{"compound": "ordered Ba₀.₅Sr₀.₅PtGe₃", "space_group": "Amm2", "system": "-1.5% uniaxial deformation along [001]", "method": "rev-vdW-DF2", "volume per atom [Å³/atom]": 22.0}
{"compound": "W4V2CN5", "space_group": "P3m1", "method": "DFT-PBEsol", "elastic stiffness c33 [GPa]": 693.7, "elastic stiffness c44 [GPa]": 134.7, "Poisson's ratio ν_H in the Hill approximation": 0.290, "speed of sound (longitudinal, polycrystalline) [km s⁻¹]": 6.816, "aggregate shear-wave velocity V_S [km s⁻¹]": 3.710, "Debye characteristic temperature from elastic data [K]": 581.6}